First-principles data

compound & space group & case & functional & result \\
\hline
GeSi3C6 & Cm & at 15 GPa & HSEsol & calculated bandgap 0.00 eV \\
ordered Sc$_{0.75}$Al$_{0.25}$N & C2/m, #12 & -0.75% isotropic strain within the (001) plane & hybrid DFT (HSE06) & calculated E$_g$ (direct) 2.457 eV \\